DFT results

- hydroxylated α-cristobalite SiO2(101) (single silanols, 4.9 OH/nm²), P atom (in C2H6O3P; bonded to 3 O, and to O of the surface) of the adsorbed product of the step O-H* + PO(OMe)3 → O-PO(OMe)2* + MeOH, surface coverage 0.61 nm⁻²: r2SCAN ΔSCF on r2SCAN+rVV10 geometries (remark: its lab check passed, but had no case like this; the product may have lower forms) P 2p3/2 core ionization energy (relative to the vacuum level of the surface with no adsorbate, calibrated using one experimental peak) 140.25 eV